Computed values

crystal & space group & case & theory & mean in-plane tensile surface stress [N/m] \\
\hline
chalcopyrite zinc germanium arsenide & - & (1 0 1) slab, terminated by half a plane of As over Zn, As and Ge & r2SCAN & 1.6 \\
cubic strontium titanate & - & (1 0 0) slab, terminated by half a plane of TiO$_{2}$ over SrO & r2SCAN & 1.8 \\
C1b MnNiSb & - & (1 0 0) slab, terminated by half a plane of Ni over MnSb & r2SCAN & 0.5 \\
LaCuSb$_{2}$ & P4/nmm & (1 0 1) slab, terminated by Sb over CuSb & r²SCAN+rVV10 & 0.9 \\
TaCr2 & P63/mmc & (10-11) surface, ending in half a plane of Cr over 2 Cr & r2SCAN & 3.5 \\
rock-salt neodymium bismuthide & - & (1 1 1) slab, terminated by half a plane of Nd over Bi & r²SCAN+rVV10 & -0.2 \\
InV$_{2}$O$_{5}$ & Cmcm & (0 2 3) slab, terminated by O over O, O, O, In and V$_{2}$O & r2SCAN & 1.6 \\
SrNi$_{2}$P$_{2}$ & I4/mmm & (1 0 3) slab, terminated by Ni over P & r2SCAN & 0.8 \\
C15 TaCo$_{2}$ & - & (1 1 0) slab, terminated by half a plane of Co over TaCo & r2SCAN & 2.0 \\
LiYbAs & Pnma & (1 0 0) slab, terminated by Yb over Li & r2SCAN & 0.7 \\
ScZr5N4 & C2/m & (001) surface, ending in half a plane of Zr over Zr and N & r2SCAN & 1.0 \\
CaBiO(PO$_{4}$) & P$\bar{1}$ & (1 0 0) slab, terminated by BiO$_{2}$ over O & r2SCAN & 0.3 \\
La$_{5}$YP$_{6}$ & C2/m & (1 0 $\bar{1}$) slab, terminated by La$_{5}$YP$_{6}$ over La$_{5}$YP$_{6}$ & r²SCAN+rVV10 & 1.2 \\
TaAgAu & P4/nmm & (1 0 0) slab, terminated by TaAgAu over TaAgAu & r2SCAN & 1.5 \\
YGa & Cmcm & (0 0 1) slab, terminated by YGa over YGa & r2SCAN & 1.0 \\
Sm$_{2}$BiO$_{2}$ & I4/mmm & (1 0 3) slab, terminated by O over Sm$_{2}$Bi & r2SCAN & 1.7 \\
Rh3PdIn4 & R-3m & (0001) surface, ending in half a plane of Pd over In & r2SCAN & 2.9 \\
Ni5Pt2 & C2/m & (001) surface, ending in Ni over Ni and Pt & r2SCAN & 1.2 \\
CoPt & Pmma & (0 0 1) slab, terminated by Pt over Co & r2SCAN & 2.4 \\
Nb$_{2}$FeB$_{2}$ & P4/mbm & (1 0 0) slab, terminated by half a plane of Fe over B & r2SCAN & 2.3 \\
ZrMnGe & Pnma & (1 0 1) slab, terminated by ZrGe over Zr & r2SCAN & 1.1 \\
LaNiRhSbP & P4/nmm & (101) surface, ending in La over NiP & r2SCAN & 0.4 \\
MgZr$_{3}$PdPt$_{2}$Al$_{2}$ & Amm2 & (0 1 0) slab, terminated by half a plane of MgZrPd over Al & r2SCAN & 1.5 \\
Y$_{5}$Rh$_{4}$Ir & P4/mmm & (0 0 1) slab, terminated by half a plane of Y over Rh, Y, Rh, Y and Ir & r2SCAN & 3.6 \\
sarabauite (CaSb$_{10}$O$_{10}$S$_{6}$) & - & (1 0 $\bar{1}$) slab, terminated by Sb over S & r2SCAN & -0.1 \\
LaPdAuGe$_{2}$ & P4/nmm & (1 1 2) slab, terminated by Pd over Ge & r2SCAN & 1.1 \\
GdMoO4 & I41/amd & (110) surface, ending in 2 O over GdMo & r²SCAN+U & 2.2 \\
Co2HoSi2 & I4/mmm, #139 & (101) surface plane, terminated by a half-occupied layer of Ho, with Co beneath & r2SCAN & 0.5 \\
Rh$_{2}$TeO$_{6}$ & P4$_{2}$/mnm & (1 0 0) slab, terminated by 3 O over Rh$_{2}$Te & r2SCAN & 1.7 \\
Sr$_{2}$GeF$_{8}$ & C2/m & (0 1 0) slab, terminated by 2 F over Sr$_{2}$GeF$_{4}$ & r2SCAN & 0.4 \\
FeTi2(PO4)3 & R-3c & (01-12) surface, ending in half a plane of O over half a plane of Fe, half a plane of O and 2 O & r2SCAN & 0.8 \\
EuCo$_{2}$As$_{2}$ & I4/mmm & (1 0 1) slab, terminated by half a plane of Eu over Co & r2SCAN & 0.0 \\